Calculated properties

Within r²SCAN, Heusler Co₂NbGa(110) is found to have an electron work function of 4.44 eV.
intermetallic GdMgSn [I4/mmm, tetragonal] was studied in r²SCAN, where its max. atomic moment equals 7.21 μ_B, its saturation magnetization equals 0.00 T, its abs(P(EF)) equals 0.00 % and its energy of the lowest non-ferromagnetic order relative to the ferromagnetic state equals -25 meV per magnetic atom.
LiHgZn₂AlS₅ [P1, triclinic] was studied in r2SCAN+rVV10, where its density equals 4.27 g cm⁻³, its energy above the convex hull of competing phases equals 22 meV/atom and its cohesion energy equals 3.48 eV/atom.
strontium hafnium vanadium oxide (Sr₄HfV₃O₁₂) [Im3̄m, cubic] was studied in r2SCAN+U, where its G-modulus equals 113 GPa and its E-modulus equals 283 GPa.
Within r²SCAN, Ba2Te3Se3 [Cm] is found to have a net magnetic moment μ of 0.00 μ_B/atom.
Within r2SCAN+rVV10, Heusler Ru2TaGa [Fm-3m] is found to have a G-modulus of 141 GPa and an E-modulus of 360 GPa.
intermetallic ZrNi₄Cd(110) [F4̄3m, cubic] (spin polarisation off) was studied in r²SCAN, where its surface energy equals 2.13 J/m².
A N dopant on an O site in PbPtTeO₆ [P3̄1c, trigonal] was studied in the study of a defect (r2SCAN, against HSE06's band edges), where its mid-gap defect formation energy in the most favourable chemical-potential limit equals 3.47 eV.
Within HSE06, rubidium silver tantalum telluride (RbAg₂TaTe₄) [I4̄2m, tetragonal] is found to have a calculated band gap Eg of 0.51 eV.
Li3TaO4 [I-43m] was studied in r2SCAN, harmonic, where its lowest zone-centre optical mode frequency calculated with r2SCAN (negative if imaginary) equals 101 cm-1, its max. phonon frequency at q = 0 (r2SCAN, without NAC) equals 836 cm-1, its DFT (r2SCAN) frequency of the lowest-lying period-doubling lattice mode (imaginary taken as negative) equals 69 cm-1, its largest-magnitude imaginary frequency in the r2SCAN phonon spectrum (shown as negative, 0 if none) equals 0 cm-1, its highest phonon frequency calculated with r2SCAN equals 845 cm-1 and its average phonon frequency ⟨ω⟩ calculated with r2SCAN equals 381 cm-1.
Within r²SCAN, the (001) facet of chromium niobium sulfide (Cr₃Nb₉S₁₆) [C2/m, monoclinic] is found to have an electron work function of 4.35 eV.
Ca₂Sn₂OsO₄(SO₄)₅ [P1, triclinic] was studied in r2SCANh, where its volume per atom equals 15.1 Å3/atom.